Simulation summary

Calculations on Ce₅Zr₃O₁₆ (cerium zirconium oxide) (C222) with r2SCAN meta-GGA yield a volume of 12.8 Å³/atom.
Calculations on Bi₆WO₁₂ (bismuth tungsten oxide) (R3̄) with r2SCAN meta-GGA yield a volume of 15.5 Å³/atom.
Calculations on Pt₃GaB (platinum gallium boride) (R32) with r2SCAN meta-GGA yield a bulk modulus of 187 GPa.
With HSE06 hybrid DFT, we obtain for Ho₂SnI₂ (holmium tin iodide) (P3̄m1) (remark: 4f levels left out) a computed band gap of 0.19 eV.
Calculations on Ti₃Se₂S₄ (C2/m) with r2SCAN+D4 yield a width of the hyperbolic range of photon energy of 0.00 eV, a chroma C* of 21, a lightness L* of 70, a redness a* of 3, a yellowness b* of 21 and a share of sunlight that a flat surface absorbs of 59 %.
With Boltzmann equation in the hybrid HSE06, we obtain for Sc₂Ti₂O₇ (scandium titanium oxide) (C2/m) (temperature: 300) a mean lattice thermal conductivity at 300 K by the Boltzmann equation in HSE06 of 7.89 W/(m K), a lattice thermal conductivity in its worst direction at 300 K by the Boltzmann equation in HSE06 of 7.47 W/(m K), a ratio of the best direction's lattice thermal conductivity to the worst's at 300 K by the Boltzmann equation in HSE06 of 1.14, a mean width of the phonons, as a share of their frequency, at 300 K by the Boltzmann equation in HSE06 of 2.66 % and a share of the lattice thermal conductivity that is tunnelling between modes at 300 K by the Boltzmann equation in HSE06 of 7.11 %.
With r2SCAN, harmonic, we obtain for thorutite (ThTi₂O₆) (element: Th) a root-mean-square displacement of Th along one axis at 298 K by r2SCAN of 0.099 Å.
Calculations on Dy₄MgS₇ (dysprosium magnesium sulfide) (C2/m) with the Bethe-Salpeter equation for an X-ray absorption spectrum (on r2SCAN's bands) yield a cross-section at the first peak of the S K edge by the Bethe-Salpeter equation of 0.21 Mb.